First-principles data

* Au₃V in Pm-3m, noncoplanar tetrahedral spin state: r²SCAN mean density of states in a window of roughly ±0.4 eV centred on EF 0.769 states/eV per atom, maximum site-projected spin moment 2.609 μB, E − E(FM start) 96.50 meV per V atom
* ZrMo3S8 in Imm2, +2% biaxial strain in the (010) plane: r²SCAN+rVV10 (remark: doubtful: the average over energy may be far from the value at the Fermi level itself, and can even change the other way) mean density of states in a window of roughly ±0.4 eV centred on EF 0.286 states/eV per atom
* Au2B in Pnnm, at 4 GPa: r²SCAN mean density of states in a window of roughly ±0.4 eV centred on EF 0.293 states/eV per atom
* CGe₈Si₃ in P3m1: SCAN mean density of states in a window of roughly ±0.4 eV centred on EF 0.086 states/eV per atom
* Hf4Te3Se5 in Pm, on the lattice of Pt4Te3Se5: PBEsol mean density of states in a window of roughly ±0.4 eV centred on EF 0.335 states/eV per atom
* Si8Ge3C3Sn2 in Pm, at 3 GPa: WC mean density of states in a window of roughly ±0.4 eV centred on EF 0.133 states/eV per atom
* Ni₅Co₄Mo₃ in P4/mmm, -0.75% axial strain in the [110] direction: revTPSS mean density of states in a window of roughly ±0.4 eV centred on EF 1.301 states/eV per atom
* Al₂AuPd in P4/mmm: LDA mean density of states in a window of roughly ±0.4 eV centred on EF 0.239 states/eV per atom, total energy with respect to the P-3m1 structure -82.50 meV/atom
* Fe₃SrBa₂O₉ in P-3m1, applied [11-20]–[1-100] shear of +1.5%: r²SCAN (remark: doubtful: the cells may differ in a second way, such as a distortion that only some of them made, so their differences needn't come from the stated change) mean density of states in a window of roughly ±0.4 eV centred on EF 0.143 states/eV per atom, spin polarisation of the electronic states near the Fermi level 35.59 %, maximum site-projected spin moment 3.339 μB, total energy per atom referenced to zero strain 0.061 meV/atom, shear stress component 1.339 GPa
* Ti8FeCo3In4 in P1, at 8 GPa: r²SCAN mean density of states in a window of roughly ±0.4 eV centred on EF 0.812 states/eV per atom
* FeLuNO in P4/mmm, ↑↓↑↓ spin order: LDA mean density of states in a window of roughly ±0.4 eV centred on EF 0.726 states/eV per atom, maximum site-projected spin moment 3.222 μB, ΔE vs. the FM-start solution 90.56 meV per Fe atom
* SnNi₂Sr₂Si₃ in Cm, +1.5% axial strain in the [100] direction: vdW-DF-C09 mean density of states in a window of roughly ±0.4 eV centred on EF 0.464 states/eV per atom
* PtPdSc₂ in P4/mmm: r²SCAN mean density of states in a window of roughly ±0.4 eV centred on EF 0.579 states/eV per atom
* TaW3SSe7 in Cm: LDA mean density of states in a window of roughly ±0.4 eV centred on EF 0.274 states/eV per atom
* Au₅Cr in Pm: BEEF-vdW mean density of states in a window of roughly ±0.4 eV centred on EF 0.363 states/eV per atom, maximum site-projected spin moment 3.632 μB
* Ba₅As₃ in P6₃/mcm, +4.5% (0001) biaxial strain: PBEsol mean density of states in a window of roughly ±0.4 eV centred on EF 0.565 states/eV per atom, total energy per atom referenced to zero strain 30.85 meV/atom, half-trace of the in-plane stress tensor (compression negative) 2.708 GPa
* Co₆Hf₃B₃Si₂Ge in Fmm2, -1.5% (001) biaxial strain: MVS mean density of states in a window of roughly ±0.4 eV centred on EF 0.516 states/eV per atom
* FePt3 in P4/mmm: PBEsol mean density of states in a window of roughly ±0.4 eV centred on EF 0.949 states/eV per atom, maximum site-projected spin moment 3.225 μB, magnetocrystalline anisotropy K per atom (K > 0 for an easy axis) 0.099 meV/atom, E_MCA/V (easy axis positive) 1.110 MJ/m³, atomic orbital magnetic moment (most magnetic element) 0.039 μB [experiment: FePt3 (Cu3Au type, Pm-3m): ordered moment = 3.3 μB (for Fe, 0 K, saturation moment); FePt3 (chemically disordered, Fm-3m): magnetic anisotropy constant = 0.006 MJ/m³ (film, uniaxial Ku, disordered by ion irradiation)]
* Al₂Ag₂NiRhTi₂ in Fmm2: rev-vdW-DF2 mean density of states in a window of roughly ±0.4 eV centred on EF 0.662 states/eV per atom
* VNiAs in Pnma, +3% uniaxial strain along [100]: r²SCAN+SOC mean density of states in a window of roughly ±0.4 eV centred on EF 0.599 states/eV per atom
* Zn₄AgSc in P6₃mc: r²SCAN-L mean density of states in a window of roughly ±0.4 eV centred on EF 0.514 states/eV per atom
* MnGaCu₂Se₄ in Aem2: r²SCAN (remark: not the ground state) mean density of states in a window of roughly ±0.4 eV centred on EF 0.373 states/eV per atom, spin polarisation of the electronic states near the Fermi level 49.40 %, maximum site-projected spin moment 4.083 μB
* Cu₉Ca₂Sr in R-3m, -2% (0001) biaxial strain: EV93 mean density of states in a window of roughly ±0.4 eV centred on EF 0.453 states/eV per atom
* Ir₂MnGa in P4/mmm, UUD spin structure: r²SCAN mean density of states in a window of roughly ±0.4 eV centred on EF 0.385 states/eV per atom, spin polarisation of the electronic states near the Fermi level 29.79 %, maximum site-projected spin moment 3.801 μB, E − E(FM start) -11.43 meV per Mn atom